DFT results

r2SCAN+rVV10 run on bare TiN(100) slab, MoO2Cl2 adsorbed on a full inhibitor layer of benzenethiol (bound by PhSH → C6H5S* + ½ H2; 2.8 per nm²), 1.78 nm² surface unit cell finished: shortest O–Ti distance between the molecule and the surface (O in the molecule, Ti in the surface) = 1.82 Å, nearest-neighbour distance from the molecule's Mo to inhibitor S = 2.42 Å, precursor Mo height relative to the top of the undisturbed layer (highest heavy atom) = -2.7 Å, net Bader charge of the adsorbed molecule = -0.91 e